We ran HSE06 on the Cu_Ag[0] defect in copper silver sulfide (AgCuS) [Cmcm, orthorhombic] (24 atoms per supercell, pure elements as reference) (remark: doubtful: it includes the strain energy of another functional's geometry) and found that its E_form is -0.1 eV. We ran MACE-MPA-0 (machine-learned potential) on the (101) surface of Sr2YCu3O6 [P4/mmm] (3.6 Å film) and found that its surface energy per unit area is 0.6 J m-2. When Ni5AlSe2 [I4/mmm] is calculated with rVV10, the density of states N(E) averaged over approximately E_F ± 0.2 eV is 0.577 states/eV per atom, the isotropic shear modulus μ (Hill approximation) is 34.11 GPa, the Hill Young's modulus E_H is 86.31 GPa, the stiffness matrix element C11 is 149.0 GPa, the stiffness matrix element C12 is 47.38 GPa and the stiffness matrix element C13 is 35.34 GPa. When the (010) face of La2ScTiO6 [P21/c, monoclinic] (8.5 Å thick film) is calculated with r²SCAN+D3(BJ)-ATM (remark: doubtful: it includes the strain energy of another functional's geometry), the surface energy per unit area is 1.4 J m-2. When a neutral Mg-on-Si antisite in BaMg4GeSi2 [P4/mmm] (32-atom cell, from the pure elements) is calculated with HSE06 (remark: doubtful: it includes the strain energy of another functional's geometry), the E_form is 1.8 eV. When Pd2Cu7Al2Sn [Imm2] is calculated with r2SCAN (remark: doubtful: it includes the strain energy of another functional's geometry), the ΔE_mix vs. Imm2 Pd2Cu7Sn3 and Imm2 Pd2Cu7Al3 is 7.334 meV/atom. When the (100) face of Ti2PtSi2 [P4/mbm, tetragonal] (12.4 Å thick film) is calculated with r²SCAN+SOC (remark: doubtful: it includes the strain energy of another functional's geometry), the surface energy per unit area is 2.1 J m-2. We ran r2SCAN on a neutral Rh-on-Ga antisite in Sc2Rh4ZnGa [P4/mmm] (32-atom cell, from the pure elements) and found that its E_form is 3.0 eV. We ran HSE06 on the (100) face of Ba2YO3F [P4/nmm, tetragonal] (10.8 Å thick film) and found that its IP is 4.4 eV. When Pt5Ge [C2/m, monoclinic] is calculated with PET-MAD-S 1.6 (machine-learned potential), the isotropic shear modulus μ (Hill approximation) is 48.01 GPa, the Hill Young's modulus E_H is 133.7 GPa, the Poisson's ratio (Voigt–Reuss–Hill average) is 0.392, the aggregate compressional wave velocity V_P is 3.792 km s⁻¹, the transverse wave speed c_T in a polycrystalline solid is 1.597 km s⁻¹ and the θ_D from elastic constants is 216.1 K. When the H_i[0] defect in IrPd3Ni4Si8 [Cm, monoclinic] (supercell of 32 atoms) is calculated with HISS, the density of states N(E) averaged over approximately E_F ± 0.4 eV is 0.204 states/eV per atom. When Sr substituting for Ba in Ba2LaPd4Sn3 [C222] (1 in 6) is calculated with r2SCAN, the lattice constant a is 6.790 Å, the b lattice parameter is 6.804 Å, the c-axis length is 11.12 Å, the ⟨d_NN⟩ (dopant site, 17-fold coordination) is 3.654 Å and the atomic volume change ΔΩ/Ω_0 is -0.615 %. When the (11-20) face of Pb4SnS4Te [R3m, rhombohedral] (4.2 Å thick film) is calculated with PET-OMAD-S (machine-learned potential), the surface energy per unit area is 0.2 J m-2. We ran r2SCAN on the (100) face of PoGa2Se4 [I4/m, tetragonal] (11.3 Å thick film) and found that its electron affinity χ is 4.6 eV. We ran r2SCAN on the Ga_Al defect (site 1 of 3) in LaScAl4 [Pmma, orthorhombic] (1 of 16 replaced) and found that its lattice constant a is 5.480 Å, its b lattice parameter is 5.593 Å, its c-axis length is 7.876 Å, its ⟨d_NN⟩ (dopant site, 6-fold coordination) is 2.731 Å and its atomic volume change ΔΩ/Ω_0 is -0.269 %. We ran HSE06 on Cu3AsS4 [I-42m] and found that its density of states N(E) averaged over approximately E_F ± 0.4 eV is 0.013 states/eV per atom.